Relaxed structures from a DFT study of Al on Ga's site near the interface of amorphous Al2O3 on amorphous InGaZnO4

They can include metastable forms and reference structures, such as a clean host or a free molecule. Learned potentials proposed many of the starting structures, and made any amorphous part.

A periodic cell (Al105Ga39In40O316Zn40, charge +1, net moment 1 μB), relaxed in HSE06:
540
Lattice="11 11 0 -11 11 0 0 0 25.6374" pbc="T T T"
O -3.424 9.469 0.217
O 7.576 9.465 0.214
O 0.257 9.906 0.228
O 0.259 20.906 0.218
Ga -2.699 3.754 0.297
Ga -2.691 14.75 0.298
In 2.584 3.951 0.494
In 2.59 14.959 0.483
O -5.302 7.203 0.633
O 5.702 7.193 0.634
Zn 6.91 11.229 0.639
Zn -4.085 11.228 0.664
Zn -7.465 11.555 0.664
Zn 3.533 11.553 0.656
In 3.582 7.524 1.044
In -1.597 9.073 1.043
In -1.592 20.075 1.033
Ga -5.309 5.319 1.055
O -2.006 5.321 1.077
In -7.419 7.526 1.056
O 1.393 7.71 1.11
Ga -5.313 16.31 1.06
O -2.011 16.324 1.067
In -0.038 17.133 1.131
O 1.394 18.716 1.105
In -0.039 6.131 1.15
O -5.164 14.22 1.178
O 5.837 14.229 1.158
O 3.836 5.4 1.287
O 3.84 16.405 1.28
O -1.924 2.679 1.604
Zn -0.016 2.879 1.603
O -7.656 9.825 1.591
O 3.336 9.82 1.578
O -7.941 13.211 1.649
O 3.059 13.213 1.628
O -1.915 13.678 1.608
Zn -0.002 13.886 1.611
O 0.391 0.951 1.717
O 0.388 11.954 1.718
Zn 1.459 9.645 1.814
Zn -9.536 9.654 1.801
O 0.925 4.454 2.186
O 0.929 15.476 2.168
O -5.171 11.293 2.347
O 5.823 11.291 2.319
O -1.348 7.536 2.512
O -2.204 10.565 2.484
O 8.815 10.562 2.472
O -1.33 18.534 2.501
Ga -5.186 13.114 2.577
Ga 5.82 13.114 2.551
O -4.609 5.576 2.842
O -4.615 16.564 2.847
Zn -2.551 5.801 2.924
Zn -2.545 16.801 2.916
O 4.307 7.707 3.045
O -6.693 7.712 3.062
Ga -0.634 11.289 3.074
Ga 10.375 11.291 3.081
Ga -8.15 13.021 3.444
Ga 2.858 13.027 3.427
Zn -2.135 2.868 3.51
O 0.404 9.722 3.479
In -6.724 9.885 3.47
In 4.271 9.888 3.452
Zn -2.134 13.845 3.513
O 0.427 20.729 3.477
O 1.049 6.7 3.679
O 1.088 17.715 3.689
O -3.839 13.075 3.841
O 7.174 13.067 3.8
Ga -0.256 7.973 3.941
O -6.394 13.673 3.898
O 4.614 13.675 3.864
Ga -0.226 18.976 3.917
Ga 1.337 4.867 3.967
Zn -6.006 15.686 3.962
Zn 5.012 15.681 3.962
Ga 1.366 15.872 3.952
In -3.621 10.913 4.136
In 7.383 10.915 4.1
O 2.913 11.36 4.142
Zn 2.875 7.106 4.187
In 6.036 7.335 4.246
O -8.076 11.361 4.166
O -1.655 15.543 4.228
O -1.67 4.554 4.26
In -4.974 7.334 4.272
O 1.645 14.01 4.344
Zn 2.901 18.117 4.254
O 1.665 3.011 4.4
O -4.974 9.391 4.426
O 6.03 9.39 4.393
O -0.866 1.464 4.479
O -0.879 12.445 4.482
O 3.212 5.185 4.566
O 3.23 16.184 4.553
O -3.094 6.91 4.99
Zn -9.388 10.168 5.028
Zn 1.595 10.19 5.022
O -3.08 17.893 4.962
O -8.018 8.828 5.121
O 2.93 8.814 5.06
O -2.266 10.083 5.52
O 8.765 10.09 5.469
Ga -5.269 13.424 5.501
Ga 5.726 13.428 5.484
O -4.824 15.234 5.524
O 6.197 15.227 5.508
Zn 0.132 2.974 5.684
O -0.373 8.121 5.732
Zn 0.16 13.955 5.665
O -0.34 19.135 5.711
O 0.861 4.93 5.895
In -2.741 5.021 5.944
O 6.585 11.889 5.906
O 0.879 15.927 5.878
In -2.667 16.013 5.928
O -4.432 11.889 5.955
O -5.919 6.847 6.12
O 5.073 6.849 6.077
In 2.782 4.051 6.36
In 2.815 15.076 6.374
In -1.21 11.537 6.49
In 9.785 11.547 6.474
In -2.316 19.235 6.498
In -2.347 8.229 6.552
O -6.832 13.398 6.634
O 4.166 13.372 6.566
Zn 0.287 6.569 6.734
O 0.827 10.734 6.731
O -10.148 10.761 6.728
Zn 0.325 17.575 6.698
In 3.835 8.301 6.841
In -7.098 8.315 6.917
Zn 2.776 11.978 7.039
O -1.23 13.599 7.034
O -1.237 2.605 7.051
Zn -8.255 11.944 7.103
O 1.526 2.567 7.219
O 4.12 10.416 7.186
O 1.525 13.558 7.17
Zn -5.271 16.379 7.245
O -6.825 10.412 7.29
O -1.569 17.33 7.329
Zn -5.34 5.413 7.389
O -1.601 6.328 7.369
O 1.728 7.702 7.647
In 6.404 10.84 7.623
O 1.757 18.723 7.609
O 7.087 8.823 7.71
In -4.591 10.816 7.676
O -3.495 15.427 7.736
O -3.544 4.448 7.773
O -3.91 8.815 7.825
Ga 0.852 9.329 7.949
Ga 0.861 20.341 7.935
O 3.999 4.581 8.03
O 4.009 15.528 8.014
O 8.463 11.433 8.135
O -2.533 11.429 8.164
In -2.874 13.562 8.51
In 8.108 13.575 8.515
O 6.105 12.938 8.629
Ga -6.568 13.657 8.573
Ga 4.431 13.747 8.55
O -0.817 9.087 8.712
O -4.882 12.907 8.686
O -0.82 20.102 8.67
In 0.248 3.036 8.828
In 0.28 14.026 8.803
O 4.197 8.329 8.89
Zn -2.441 5.531 9.015
O -6.767 8.332 9.011
Zn -2.373 16.514 8.98
Ga 3.906 10.255 9.064
O -7.652 12.156 9.105
O 3.347 12.195 9.064
O 5.966 6.04 9.224
Ga -7.086 10.222 9.184
O -5.026 6.114 9.298
O -8.988 9.786 9.365
O 2.033 9.786 9.381
In 6.291 8.072 9.456
O 0.008 12.104 9.547
O -0.003 1.12 9.583
O 5.686 10.437 9.643
O -1.527 14.799 9.63
Zn 2.3 18.588 9.567
O -1.55 3.806 9.655
Zn 2.332 7.676 9.661
In -4.677 8.148 9.661
Ga 4.407 5.287 9.785
O -5.271 10.392 9.778
O 1.652 4.006 10.019
In -1.585 10.936 10.001
In 9.398 10.925 9.974
O 1.672 14.92 10.028
Zn 1.724 11.557 10.129
Ga -0.959 7.928 10.194
Zn -9.297 11.525 10.165
O -2.58 18.062 10.177
Ga -0.943 18.948 10.164
O -2.6 7.055 10.26
O -6.554 14.495 10.329
O 4.525 14.441 10.384
Ga 4.744 16.299 10.383
O 0.543 17.95 10.409
O 0.582 6.983 10.473
Zn 6.132 12.213 10.509
Zn -4.801 12.215 10.574
O -2.865 12.513 10.601
O 8.092 12.481 10.573
O 3.518 6.53 10.8
O 3.271 17.441 10.764
Ga 2.841 3.108 11.213
Ga 2.867 14.053 11.2
O -1.201 20.402 11.335
O 5.798 8.551 11.444
O -1.209 9.396 11.353
In 1.205 16.353 11.632
In 1.021 5.3 11.652
O 2.191 12.437 11.733
O -8.823 12.492 11.72
In -1.794 13.889 11.738
In -1.845 2.791 11.774
O -5.082 8.498 11.94
O -7.589 9.38 11.863
O -5.522 5.937 12.049
Zn -3.422 6.272 11.997
Ga -6.744 7.532 11.987
Al 4.294 7.596 12.035
O 3.424 9.246 11.982
Zn -3.137 17.394 11.974
O 5.293 12.14 12.222
O -5.747 12.26 12.221
O -0.076 3.614 12.305
O -0.053 14.735 12.278
O -2.866 4.509 12.419
Zn -6.008 10.369 12.439
O -2.875 15.578 12.383
O 2.764 4.375 12.51
Zn 5.032 10.276 12.472
O 2.85 15.288 12.527
O 5.934 6.869 12.672
O -0.872 1.037 12.819
O -0.885 12.13 12.817
Ga 0.947 1.277 13.067
Ga -1.211 8.957 13.148
Ga 0.949 12.275 13.079
O -2.695 7.771 13.23
Ga -1.152 20.042 13.163
Ga -8.684 9.116 13.347
O -2.591 18.825 13.268
Ga 2.245 9.081 13.38
Zn 4.369 15.919 13.445
O 3.443 7.194 13.528
O 0.54 8.245 13.47
O 3.298 18.361 13.519
O 0.573 19.311 13.469
Zn 4.131 5.035 13.599
O 0.416 5.609 13.665
Ga 5.932 13.017 13.666
Ga -5.127 13.165 13.662
O 7.782 13.152 13.735
O 0.592 16.649 13.671
Ga -4.312 8.448 13.766
O -3.274 13.277 13.8
Ga 6.713 8.137 13.925
O 1.534 10.743 13.926
O -9.415 10.771 13.912
O -5.211 14.994 13.883
O 5.868 14.807 14.027
Al -3.265 15.132 14.043
Al -3.257 4.038 14.071
Al 0.022 3.961 14.108
O 6.198 9.927 14.067
O -4.764 10.197 14.062
Al 0.069 15.025 14.074
O 1.027 13.559 14.335
O 1.005 2.519 14.37
O -1.508 9.958 14.633
Al 0.572 6.948 14.704
O 9.532 9.961 14.701
Al 0.663 18.01 14.694
In -1.735 12.106 14.789
In 9.3 12.072 14.82
O -1.561 14.86 14.849
O -1.593 3.722 14.877
O -3.525 5.569 15.038
O -7.861 9.237 15.12
O 3.068 9.16 15.101
O -3.533 16.612 15.077
O -5.256 7.616 15.218
Al -7.326 7.512 15.333
O 5.305 12.37 15.322
O -5.711 12.501 15.334
Al 3.635 7.457 15.379
O 5.714 7.534 15.417
O 4.151 16.695 15.357
O 4.103 5.663 15.512
Al 6.162 10.828 15.621
Al -4.844 10.972 15.646
O 1.948 6.726 15.717
O -0.836 7.236 15.687
Al -9.03 10.444 15.655
Al 1.946 10.421 15.678
O -0.763 18.243 15.686
Al -5.154 5.671 15.833
O 3.098 14.397 15.843
O 2.011 17.778 15.762
O 3.052 3.402 15.87
Al -5.175 16.678 15.91
Al 1.396 2.509 16.119
O 0.637 4.255 16.107
Al -2.419 6.502 16.123
Al -1.186 8.986 16.104
Al 1.418 13.528 16.083
O 0.691 15.274 16.112
Al 2.479 16.046 16.098
Al -2.32 17.479 16.092
Al 2.412 5.032 16.163
O 7.772 11.297 16.192
O -3.211 11.364 16.204
Al -1.145 19.972 16.164
O -8.747 11.996 16.337
O 2.248 11.995 16.302
O 8.178 8.217 16.386
O -2.839 8.281 16.372
O 0.467 9.65 16.386
O -0.471 12.884 16.438
Al 4.616 13.717 16.387
Al -6.422 13.755 16.439
O 0.521 20.65 16.382
O -0.462 1.856 16.504
Al -1.188 3.551 16.697
Al -1.174 14.575 16.672
O 5.53 9.717 16.828
O -5.475 9.786 16.783
O -5.22 15.055 16.769
O 5.765 15.071 16.767
Al -4.515 8.24 16.918
Al 6.517 8.177 17.008
O -2.09 5.11 17.209
O -2.056 16.137 17.228
O -4.317 6.398 17.339
O -7.007 7.673 17.304
O 3.901 7.657 17.337
O -2.905 13.817 17.272
O 8.076 13.762 17.262
O -4.34 17.326 17.456
Al -3.716 4.268 17.639
O -8.25 10.17 17.727
O 2.721 10.154 17.676
Al -3.708 15.324 17.66
Al 7.873 12.102 17.765
Al -3.108 12.16 17.78
O 2.477 5.21 17.915
Al -6.789 9.323 17.859
Al 4.177 9.297 17.869
O -6.704 12.925 17.947
O 4.316 12.902 17.909
O 2.543 16.213 17.867
O 1.53 2.576 18.084
Al 0.977 9.574 18.095
Al 2.642 12.048 18.135
O 1.548 13.569 18.058
Al 1.021 20.579 18.086
Al -8.366 12.05 18.169
Al 2.75 17.881 18.331
Al 2.709 6.869 18.395
O -0.695 3.499 18.524
O -0.83 9.089 18.549
O -0.661 14.506 18.502
O -0.826 20.074 18.493
Al -0.13 1.768 18.634
O 1.353 7.944 18.597
Al -0.105 12.786 18.646
Al 1.163 15.303 18.623
O 1.384 18.945 18.576
Al 1.119 4.288 18.688
O -4.298 8.494 18.705
O -4.512 11.538 18.662
O 6.481 11.5 18.665
O -1.671 11.805 18.738
O 9.313 11.77 18.729
O 6.737 8.462 18.765
O -10.138 11.193 18.835
O 0.869 11.198 18.832
O 0.092 5.739 18.916
O 0.128 16.741 18.888
Al -3.816 6.786 19.134
Al -1.567 5.043 19.222
Al -1.525 16.036 19.222
Al -3.783 17.749 19.204
O -3.551 4.732 19.332
O -2.08 6.832 19.314
Al -0.329 7.433 19.286
Al -0.295 18.424 19.267
O -3.521 15.723 19.377
O -2.045 17.822 19.35
Al -5.885 12.504 19.489
Al 5.119 12.491 19.468
O 4.543 9.334 19.645
O -6.45 9.354 19.643
Al -1.524 10.303 19.649
Al 9.477 10.269 19.636
Al -4.625 9.966 19.8
Al 6.374 9.953 19.815
O -7.665 11.889 19.907
O 3.348 11.87 19.87
O 3.466 17.744 19.946
O 3.463 6.721 19.981
O -5.054 6.384 20.345
O 1.88 15.243 20.336
O 0.434 1.904 20.447
O 1.861 4.236 20.376
O 5.952 6.372 20.396
O 0.455 12.912 20.445
O 5.978 13.794 20.447
O -3.009 10.165 20.502
O 7.998 10.15 20.507
O -5.025 13.797 20.471
Al -6.152 7.765 20.739
Al -10.036 11.191 20.715
Al 0.965 11.195 20.719
Al 4.847 7.754 20.761
O -8.94 9.757 20.85
Al -4.849 15.608 20.817
Al 6.145 15.619 20.789
O -1.252 4.712 20.949
O 2.055 9.755 20.85
Al 3.746 10.46 20.948
O -5.432 11.348 20.891
O 5.566 11.347 20.891
O -1.217 15.696 20.948
O 0.086 7.473 21.012
Al -7.252 10.463 20.954
Al 2.951 16.474 21.048
O 0.109 18.473 20.995
Al 2.941 5.461 21.091
O -0.565 10.369 21.079
O -0.557 21.342 21.065
Al 1.279 2.981 21.49
O -4.795 8.777 21.451
O 6.193 8.785 21.471
Al 1.302 14.003 21.466
O 4.374 15.569 21.634
O 4.367 4.557 21.665
Al 0.044 5.776 21.811
Al 1.648 8.169 21.775
Al -4.402 12.656 21.822
Al 6.594 12.662 21.809
Al 0.063 16.778 21.806
Al 1.662 19.169 21.763
O -7.384 8.256 21.998
O 3.605 8.252 22.007
Al -3.41 9.616 22.132
Al 7.591 9.616 22.138
O 1.83 17.284 22.144
O 1.809 6.284 22.162
O -2.742 13.342 22.248
O 8.254 13.344 22.245
O -3.823 4.851 22.303
O -3.813 15.843 22.322
Al -2.139 4.194 22.397
Al -2.125 15.197 22.392
O -10.019 11.463 22.527
O 0.987 11.466 22.529
O -8.328 13.446 22.517
O 2.688 13.448 22.491
O 0.418 3.971 22.635
O 0.452 14.98 22.632
O -7.143 10.933 22.76
O 3.855 10.932 22.752
Al -0.402 10.239 22.867
Al -6.866 14.341 22.926
Al 4.139 14.359 22.905
Al -0.402 21.229 22.858
O -1.944 9.075 22.985
O 9.057 9.07 22.985
O -4.005 11.105 23.005
O 6.997 11.107 23.005
O -1.219 5.932 23.095
O -5.401 13.37 23.136
O 5.602 13.385 23.12
O -1.21 16.935 23.08
O 0.756 8.857 23.272
Al -8.55 11.838 23.303
Al 2.456 11.849 23.298
O 0.762 19.852 23.263
O -5.965 6.463 23.594
O 5.037 6.466 23.602
Al -6.849 7.928 23.624
Al 4.148 7.929 23.629
Al -4.422 5.766 23.704
Al 5.346 10.845 23.715
Al -5.651 10.85 23.726
Al -4.423 16.76 23.716
Al -1.717 7.461 23.756
Al -1.715 18.456 23.752
Al -2.305 12.721 23.863
Al 8.686 12.714 23.859
O -1.699 3.537 24.2
O -3.416 7.169 24.181
O -5.632 9.142 24.232
O 5.364 9.141 24.239
O -1.015 11.527 24.175
O 9.98 11.523 24.168
O -1.685 14.54 24.194
O -3.413 18.161 24.184
Al 0.088 3.924 24.327
Al 0.104 14.922 24.319
O -6.939 14.466 24.69
O 4.061 14.478 24.67
O 2.829 8.06 24.756
O 2.836 19.065 24.756
Al 1.037 8.396 25.004
O -8.87 11.524 24.961
O 2.129 11.525 24.954
Al -5.285 13.64 25.028
Al 5.709 13.644 25.012
Al 1.045 19.395 24.996
O -4.303 4.624 25.099
O -4.31 15.613 25.108
O 0.999 5.115 25.223
O -0.732 7.658 25.222
Al -4.443 8.226 25.176
Al 6.558 8.22 25.176
O -5.804 11.807 25.23
O 5.186 11.812 25.211
O -3.498 12.961 25.177
O 7.493 12.955 25.171
O 1.007 16.123 25.207
O -0.727 18.657 25.214
O 0.561 2.558 25.323
O 0.567 13.561 25.326
Al 0.42 0.735 25.481
Al 0.424 11.737 25.486
